r²SCAN+rVV10 gives a substrate-free HfO$_{2}$ film 2 cation layers thick, cut parallel to the (111) plane of the monoclinic P21/c crystal (clean slab with optimized in-plane lattice vectors, areas as cleaved) (remark: not checked against measurements; the film left that phase as it relaxed, and what it became depends on the search) a slab energy in excess of the bulk crystal divided by the total area of both surfaces of 1.158 J/m², an energy above the bulk monoclinic (P21/c) polymorph of 877.7 meV per cation and an absolute value of the vacuum-level discontinuity across the film of 0.00 eV.
PBEsol on r²SCAN+rVV10 geometries predicts that a Pca2_1 Hf$_{0.5}$Zr$_{0.5}$O$_{2}$ (001) slab in vacuum (6 cation layers) (polar axis c, Hf and Zr in alternate planes, with 1 × (3 O replaced by 2 N) on each face per 26 Å² cell, faces named by its polarization as cut) (remark: not checked against measurements; the film left that phase as it relaxed, and what it became depends on the search) has a slab excess energy over the bulk crystal and isolated NH$_{3}$ and H$_{2}$O at 0 K, divided by the combined area of both faces of 4.579 J/m², a total energy referenced to the monoclinic (P21/c) bulk crystal and isolated NH$_{3}$ and H$_{2}$O at T = 0 K of 1315.5 meV per cation and an E$_{vac}$(P+ face) − E$_{vac}$(P− face) of 0.21 eV.
one-shot HSE06 on r²SCAN+rVV10 orbitals and geometries gives a free-standing (111) film of 10 cation layers cut from polar orthorhombic (Pca21) ZrO2 (polar axis c, bare) (remark: not checked against measurements; includes the effect of the field from its faces' net charge) a slab energy in excess of the bulk crystal divided by the total area of both surfaces of 1.373 J/m² and an energy above the bulk monoclinic (P21/c) polymorph of 258.4 meV per cation.